Simulation summary

Pd3Cu (space group Pmmm) | PET-OMAD-S (machine-learned potential) | bulk modulus 179 GPa
BFCl2 (space group Cmcm), at 1.5 GPa | RS-DDH | calculated band gap 9.02 eV